Simulation summary

hexagonal GaInO3, Ir_Ga, substituted fraction x = 1/6 | r2SCAN+D3(BJ)-ATM | ΔE_sub: 6.06 eV
tetragonal Al2Ru (#139), Si_Ru, substituted fraction x = 1/9 | PET-OMat-S (machine-learned potential) | ΔE_sub: 3.61 eV
MgRh2Zn3Si2 (P3m1), Bi substituting for Si (site 1 of 2), 1 in 8 | r2SCAN meta-GGA | ΔE_sub: 2.12 eV
monoclinic PdPtSi (#6), Cu_Pt (site 1 of 3), substituted fraction x = 1/12 | PET-OMat-S (machine-learned potential) | ΔE_sub: 0.94 eV
pilsenite (Bi4Te3), Sn_Bi (6-fold site), substituted fraction x = 1/16 | r2SCAN meta-GGA | ΔE_sub: -0.07 eV
monoclinic AsBi2La4N2 (#12), Sb_Bi, substituted fraction x = 1/6 | PET-OMat-S (machine-learned potential) | ΔE_sub: -0.21 eV
tetragonal NiPdZn5 (#123), Al_Ni, substituted fraction x = 1/4 | r2SCAN meta-GGA | ΔE_sub: 0.70 eV
Ca2SnO4 (Pbam), Mn substituting for Ca, 1 in 8 | r2SCAN+rVV10 | ΔE_sub: 3.13 eV
hexagonal Ca3O5Si (#186), Ge_Si, substituted fraction x = 1/4 | HSE06 hybrid DFT (remark: doubtful: it includes the strain energy of another functional's geometry) | ΔE_sub: 3.72 eV
CsCl-type AlFe, Ir_Fe, substituted fraction x = 1/16 | vdW-DF-C09 (remark: doubtful: it includes the strain energy of another functional's geometry) | ΔE_sub: -0.73 eV
trigonal Sb3Sc10Sn3 (#157), Al_Sb, substituted fraction x = 1/9 | mBEEF (remark: doubtful: it includes the strain energy of another functional's geometry) | ΔE_sub: 1.19 eV
Zr2MoFe3 (R-3m), Nb substituting for Zr, 1 in 12 | DFT (PBEsol) (remark: doubtful: it relaxed to a cell whose proportions differ from the given one's by over 8%) | ΔE_sub: 0.51 eV
CdSe (Fm-3m), Ni substituting for Cd, 1 in 16 | HSE06 hybrid DFT (remark: doubtful: it includes the strain energy of another functional's geometry) | ΔE_sub: 0.90 eV
In2SeS (P3m1), As substituting for Se (site 2 of 3), 1 in 9 | r2SCAN+rVV10 | ΔE_sub: 1.92 eV
tetragonal C4NbTa4 (#87), S_C, substituted fraction x = 1/16 | r2SCAN meta-GGA | ΔE_sub: 1.66 eV
Ca2Zn2In (P4/mbm), Mg substituting for In, 1 in 6 | HSE06 hybrid DFT | ΔE_sub: 0.56 eV
δ-Pd2Al3 (P-3m1), V substituting for Al (6-fold site), 1 in 18 | SevenNet-l3i5 (machine-learned potential) | ΔE_sub: 1.84 eV
hexagonal SnYZn (#194), Pb_Sn, substituted fraction x = 1/12 | MS-B86bl (remark: doubtful: it includes the strain energy of another functional's geometry) | ΔE_sub: 0.47 eV
tetragonal CS3Y4 (#139), N_S (site 1 of 2), substituted fraction x = 1/12 | r2SCAN meta-GGA | ΔE_sub: 1.61 eV
monoclinic MoO7SeZn2 (#4), N_O (site 6 of 7), substituted fraction x = 1/28 | HSE06 hybrid DFT | ΔE_sub: 5.04 eV
In3Ga3P5As (Pm), Sn substituting for Ga (site 1 of 3), 1 in 6 | MS-PBEl (remark: doubtful: it includes the strain energy of another functional's geometry) | ΔE_sub: 1.29 eV
triclinic Cu2Rb2S4Zr (#2), Ba_Rb, substituted fraction x = 1/6 | rVV10 (remark: doubtful: it includes the strain energy of another functional's geometry) | ΔE_sub: -0.95 eV
La3Y2Sn3 (P63/mcm), Bi substituting for Sn, 1 in 12 | vdW-DF2 (remark: doubtful: it includes the strain energy of another functional's geometry) | ΔE_sub: -0.16 eV
tetragonal Al4BaZn3 (#123), Ge_Al, substituted fraction x = 1/16 | r2SCAN meta-GGA (remark: doubtful) | ΔE_sub: 0.10 eV